First-principles data

Th2Zn17-type Y$_2$Fe$_{17}$ / phonons alone in PBEsol, with the spins held in order, at 300 K (remark: relaxed again to a volume 10% smaller than its try's) / electron mean free path due to electron-phonon scattering at room temperature 1.4 nm / resistivity due to electron-phonon scattering at room temperature 159.84 μΩ·cm
Ga2GeO5 in P21/c / r2SCAN+rVV10 / net magnetic moment μ 0.00 Bohr magnetons per atom
TaOsTe$_4$ in #31 / r2SCAN+rVV10 / B$_0$ 43 GPa
Ga$_3$AlP$_4$ in #215 / HSE06 / phonon thermal conductivity along a at room temperature from the BTE with HSE06 force constants 62.15 W m-1 K-1 / κ$_L$ along b at room temperature (BTE, HSE06) 62.15 W m-1 K-1 / c-axis lattice thermal conductivity at room temperature from the Boltzmann transport equation with HSE06 62.15 W m-1 K-1 / Λ at κ$_{cum}$/κ$_L$ = 0.5 (HSE06 phonon BTE, 300 K) 868.6 nm / average lattice thermal conductivity without isotope scattering at room temperature from the Boltzmann transport equation using HSE06 64.34 W m-1 K-1 / 4-phonon scattering normalised by total scattering for heat-transporting modes at room temperature (phonon Boltzmann equation, HSE06 hybrid DFT) 8.5 %
Li$_7$Cu$_5$Mn$_{12}$O$_{32}$ in #1 / r2SCAN+U / E$_f$ -1.82 eV atom⁻¹
TlIn$_5$Se$_7$ in #11 / r2SCAN+rVV10 / ρ 6.52 g/cm3 / energy above the lowest-energy combination of other phases -10 meV atom⁻¹ / cohesive energy E$_c$ 3.31 eV atom⁻¹
HfGe$_2$ in #180 / r2SCAN / E$_f$ -0.42 eV atom⁻¹
Nb2Te in C2/m / r2SCAN, from the optical spectrum / free-carrier plasma frequency ω$_p$ 2.15 eV
Al$_2$GeTe in #122 / r2SCAN+rVV10 / κ$_{lat}$ along the a axis at room temperature from the phonon Boltzmann equation in r2SCAN 23.39 W m-1 K-1 / r2SCAN lattice thermal conductivity κ$_L$ in the b direction at room temperature from the phonon Boltzmann equation 23.39 W m-1 K-1 / c-axis lattice thermal conductivity at room temperature from the Boltzmann transport equation with r2SCAN 21.50 W m-1 K-1 / thermal-conductivity-weighted median phonon mean free path at room temperature from r2SCAN BTE calculations 346.6 nm / average lattice thermal conductivity κ$_L$ at room temperature without isotope scattering (Boltzmann transport equation, r2SCAN) 24.00 W m-1 K-1 / 4-phonon to total scattering rate ratio for heat-carrying modes (phonon BTE, r2SCAN, 300 K) 9.4 %
Hg$_2$CdS$_3$ in #9 / r2SCAN / net magnetic moment μ 0.00 Bohr magnetons per atom
SrCaP2 in P-62m, temperature: 300, grain: 20 / r2SCAN / c-axis lattice thermal conductivity at room temperature from the Boltzmann transport equation with r2SCAN 3.72 W m-1 K-1
ZnGaPS in #160, temperature: 600, bands: hse06, carriers: electrons, doping: 19 / AMSET without the carriers' screening of phonons (r2SCAN's bands fitted to HSE06's, with spin-orbit coupling) / electron mobility at 600 K (AMSET) 60 cm²/Vs / AMSET electron mobility along the second-best axis at 600 K 51 cm²/Vs / polar optical phonon (POP) fraction of intrinsic electron scattering at 600 K 94 % / polar optical phonon scattering rate of electrons in the pure crystal at 600 K 69.0 per ps / μ$_n$ from AMSET at 600 K and 10¹⁹ electrons/cm³ 45 cm²/Vs / σ (AMSET, n$_e$ = 10¹⁹ cm⁻³, T = 600 K) 72 S/cm